{"formula": "CaCuAu", "sg": "P-6m2", "xc": "r²SCAN", "nearest neighbours (Cu–Au) [Å]": 2.54, "nearest neighbours (Ca–Au) [Å]": 3.16}